DFT results

orthorhombic Al3LuLa2O9 (No. 65), P = 5 GPa by DFT (PBE) -> a-axis lattice constant 5.291 Å, unit-cell edge length b 15.84 Å, c-axis lattice parameter 3.735 Å, crystallographic density Dx 7.189 g/cm3, average nearest-neighbor distance 2.011 Å, shortest La nearest-neighbour distance 2.609 Å
Mg3Zn3S5Se (P3m1) by r2SCAN meta-GGA -> a-axis lattice constant 3.935 Å, c-axis lattice parameter 19.30 Å, crystallographic density Dx 3.261 g/cm3, average nearest-neighbor distance 2.388 Å, shortest S nearest-neighbour distance 2.332 Å, distance from sulfur to the furthest atom in its first coordination sphere 2.453 Å
HfSnS2Se2 (P2/m), +1.5% biaxial strain in the (100) plane by PBE+D3(BJ) -> a-axis lattice constant 5.841 Å, unit-cell edge length b 3.756 Å, c-axis lattice parameter 6.564 Å, crystallographic density Dx 5.991 g/cm3, average nearest-neighbor distance 2.613 Å, shortest Sn nearest-neighbour distance 2.607 Å
monoclinic ZnBe5O6 (No. 8) by DFT-LDA -> a-axis lattice constant 10.16 Å, unit-cell edge length b 2.729 Å, c-axis lattice parameter 6.620 Å, crystallographic density Dx 3.874 g/cm3, average nearest-neighbor distance 1.647 Å, lattice angle β of the conventional cell 105.4 deg